First-principles data

CH5B9Br5Cs in P4/nmm
functional: r²SCAN+rVV10
phonon free energy Fph(50 K): 131 meV/atom
phonon free energy Fph(100 K): 128 meV/atom
phonon free energy Fph(200 K): 116 meV/atom
phonon free energy Fph(298 K): 99 meV/atom
phonon free energy Fph(600 K): 19 meV/atom
phonon free energy Fph(1000 K): -132 meV/atom